{"compound": "Sr7Hf(BO3)6", "space_group": "R-3", "method": "r2SCAN", "upper limit of the phonon spectrum [cm⁻¹]": 1390, "zone-center wavenumber νLO of the highest longitudinal mode [cm⁻¹]": 1390, "average phonon wavenumber [cm⁻¹]": 461, "TD derived from the average phonon frequency [K]": 884, "widest phononic band gap [cm⁻¹]": 184, "zero-point energy correction [meV per atom]": 85.7}
{"compound": "InRhF6", "space_group": "R-3, No. 148", "method": "r2SCAN", "upper limit of the phonon spectrum [cm⁻¹]": 624, "zone-center wavenumber νLO of the highest longitudinal mode [cm⁻¹]": 624, "average phonon wavenumber [cm⁻¹]": 298, "TD derived from the average phonon frequency [K]": 572, "widest phononic band gap [cm⁻¹]": 103, "zero-point energy correction [meV per atom]": 55.4}
{"compound": "Mg3MnO2(BO3)2", "space_group": "C2/m", "method": "r²SCAN+U", "upper limit of the phonon spectrum [cm⁻¹]": 1558, "zone-center wavenumber νLO of the highest longitudinal mode [cm⁻¹]": 1502, "average phonon wavenumber [cm⁻¹]": 518, "TD derived from the average phonon frequency [K]": 994, "widest phononic band gap [cm⁻¹]": 178, "zero-point energy correction [meV per atom]": 96.4}
{"compound": "Ba2SnS3F2", "space_group": "Pnma, No. 62", "method": "r2SCAN", "upper limit of the phonon spectrum [cm⁻¹]": 420, "average phonon wavenumber [cm⁻¹]": 179, "TD derived from the average phonon frequency [K]": 343, "widest phononic band gap [cm⁻¹]": 23, "zero-point energy correction [meV per atom]": 33.2, "specific heat at constant volume at 298 K [J/g·K]": 0.351}
{"compound": "Cu2FeF6", "space_group": "P21/c", "method": "r²SCAN+U", "upper limit of the phonon spectrum [cm⁻¹]": 523, "average phonon wavenumber [cm⁻¹]": 255, "TD derived from the average phonon frequency [K]": 488, "widest phononic band gap [cm⁻¹]": 18, "zero-point energy correction [meV per atom]": 47.3, "specific heat at constant volume at 298 K [J/g·K]": 0.654}
{"compound": "Sr3YCr2O8", "space_group": "P1", "method": "r²SCAN+U", "upper limit of the phonon spectrum [cm⁻¹]": 762, "zone-center wavenumber νLO of the highest longitudinal mode [cm⁻¹]": 744, "average phonon wavenumber [cm⁻¹]": 316, "TD derived from the average phonon frequency [K]": 607, "widest phononic band gap [cm⁻¹]": 0, "zero-point energy correction [meV per atom]": 58.8}
{"compound": "ZnTa2O6", "space_group": "P321", "method": "r2SCAN", "upper limit of the phonon spectrum [cm⁻¹]": 887, "average phonon wavenumber [cm⁻¹]": 364, "TD derived from the average phonon frequency [K]": 698, "widest phononic band gap [cm⁻¹]": 87, "zero-point energy correction [meV per atom]": 67.7, "specific heat at constant volume at 298 K [J/g·K]": 0.326}
{"compound": "alpha-MoTe2", "method": "r²SCAN+rVV10", "upper limit of the phonon spectrum [cm⁻¹]": 293, "average phonon wavenumber [cm⁻¹]": 159, "TD derived from the average phonon frequency [K]": 305, "widest phononic band gap [cm⁻¹]": 51, "zero-point energy correction [meV per atom]": 29.6, "specific heat at constant volume at 298 K [J/g·K]": 0.201}
{"compound": "BiGaTe", "space_group": "Pm, No. 6", "method": "r²SCAN+rVV10", "upper limit of the phonon spectrum [cm⁻¹]": 234, "zone-center wavenumber νLO of the highest longitudinal mode [cm⁻¹]": 234, "average phonon wavenumber [cm⁻¹]": 113, "TD derived from the average phonon frequency [K]": 216, "widest phononic band gap [cm⁻¹]": 30, "zero-point energy correction [meV per atom]": 21.0}
{"compound": "BaFeRuO6", "space_group": "P312, No. 149", "method": "r²SCAN+U", "remark": "has imaginary modes; may be too low, without LO-TO splitting", "upper limit of the phonon spectrum [cm⁻¹]": 695}
{"compound": "Ti3NiAl2N", "space_group": "Fd-3m, No. 227", "method": "r2SCAN", "upper limit of the phonon spectrum [cm⁻¹]": 549, "average phonon wavenumber [cm⁻¹]": 301, "TD derived from the average phonon frequency [K]": 577, "widest phononic band gap [cm⁻¹]": 43, "zero-point energy correction [meV per atom]": 56.0, "specific heat at constant volume at 298 K [J/g·K]": 0.536}
{"compound": "stannite-type Cu2ZnSiTe4", "method": "r²SCAN+rVV10", "upper limit of the phonon spectrum [cm⁻¹]": 358, "zone-center wavenumber νLO of the highest longitudinal mode [cm⁻¹]": 358, "average phonon wavenumber [cm⁻¹]": 149, "TD derived from the average phonon frequency [K]": 286, "widest phononic band gap [cm⁻¹]": 135, "zero-point energy correction [meV per atom]": 27.7}